Simulation summary

At the rVV10 level, ordered Hf₀.₂₅Zr₀.₇₅S₀.₇₅Se₁.₂₅ in P3m1 (remark: doubtful: the gap is so narrow that the bands may be inverted) shows a hole mass (harmonic mean over directions) of 0.269 m_e.
According to r2SCAN, Rb₄BeP₂ in R-3m has a hole mass (harmonic mean over directions) of 1.980 m_e.
At the PBEsol level, CsScCdF₆ in P312 (remark: doubtful) shows a hole mass (harmonic mean over directions) of 6.706 m_e.
According to PBEsol, Pb3MgSeTe3 in Amm2 has a hole mass (harmonic mean over directions) of 0.102 m_e, a shear modulus (Hill average) of 20.74 GPa, a Young's modulus (Hill average) of 52.70 GPa, a Poisson's ratio (Hill average) of 0.271 and a longitudinal speed of sound in a polycrystal of 2.968 km/s.
According to PBEsol, Pb₂ScNbO₆ in P4/mmm (remark: doubtful) has a hole mass (harmonic mean over directions) of 0.453 m_e.
At the rVV10 level, SrPbZn₂O₂S₂ in P3m1 (remark: doubtful) shows a hole mass (harmonic mean over directions) of 0.573 m_e.
At the optB88-vdW level, Sr2ZnSbBi in Cmc21 (remark: doubtful: the gap is so narrow that the bands may be inverted) shows a hole mass (harmonic mean over directions) of 0.113 m_e.
At the AM05 level, RbLi₂ScSb₂ in P-3m1 shows a hole mass (harmonic mean over directions) of 0.351 m_e.
At the LDA level, ordered In₀.₅Al₀.₅S in Pnma shows a hole mass (harmonic mean over directions) of 0.482 m_e.
According to PBEsol, ScInZn₂Rh₂O₈ in C2/m has a hole mass (harmonic mean over directions) of 1.670 m_e, a shear modulus (Hill average) of 55.89 GPa, a Young's modulus (Hill average) of 151.2 GPa, a highest zone-centre vibration of the computed cell of 625.7 cm⁻¹, an energy of mixing from ScZnRhO4 and InZnRhO4 in the Imma structure of 2.302 meV/atom and a Poisson's ratio (Hill average) of 0.352.
At the TASK level, In2Al2S2TeSe in Pm shows a hole mass (harmonic mean over directions) of 0.525 m_e.
According to PBEsol+D3, Cs₂AuH₅ in I4mm has a hole mass (harmonic mean over directions) of 1.084 m_e, a shear modulus (Hill average) of 5.27 GPa, a Young's modulus (Hill average) of 14.02 GPa, an elastic constant C11 of 19.72 GPa and an elastic constant C12 of 10.78 GPa.
According to LDA, InAlO₃ in P2₁/m (remark: doubtful) has a hole mass (harmonic mean over directions) of 1.880 m_e.
At the PBEsol level, ordered Cd₀.₇₅Zn₀.₂₅S₀.₇₅Te₀.₂₅ in Pm shows a hole mass (harmonic mean over directions) of 0.258 m_e, a shear modulus (Hill average) of 18.58 GPa, a Young's modulus (Hill average) of 50.37 GPa, a Poisson's ratio (Hill average) of 0.356 and a longitudinal speed of sound in a polycrystal of 4.024 km/s.
According to PBEsol, RbKAuAs in Amm2 has a hole mass (harmonic mean over directions) of 1.356 m_e, a shear modulus (Hill average) of 9.10 GPa, a Young's modulus (Hill average) of 23.88 GPa, an energy relative to the P21/m structure of 3.58 meV/atom and a Poisson's ratio (Hill average) of 0.312.
At the r2SCAN level, Li₂ZnSnSe₂Te₂ in C2 (remark: doubtful) shows a hole mass (harmonic mean over directions) of 0.493 m_e.